Simulation summary

DFT (LDA) predicts that an isolated sheet of Li2PdBr6 (space group P-31m, trigonal) (3 layers) has an energy of cleavage of 0.10 J/m2.